First-principles data

Compound & Case & Functional & Remark & Result \\
\hline
4H-CSi & (O$_\text{i}$ + F$_\text{i}$) complex, 4H polytype, charge -1, on the C site with 4 Si at 1.88 to 1.90 Å, atom: F with 3 Si at 1.86 to 1.99 Å, 1 O at 2.21 Å and 5 C at 2.29 to 2.33 Å, part of the defect & DFT (r2SCAN) & - & ground-state Bader charge of F -0.94 e \\
aqueous-phase scission of the gallium–arsenic bond in GaCl$_2$(H$_2$O)-AsH$_2$ (a molecular model for GaAs) by the OH⁻ ion & 3 further explicit waters, etchant at 1 mol/L, hydrolysis & LC-ωPBE-D3(BJ)/SMD//B3LYP-D4 & this method missed its lab check; in ωB97M-V/SMD it lies below a neighboring minimum, so is no barrier from that side; includes the metal's uptake of water; the metal may hold too few waters & Gibbs free energy change from the isolated reactants to the second transition state (hydrogen transfer) at 25 °C 19.0 kJ mol⁻¹ \\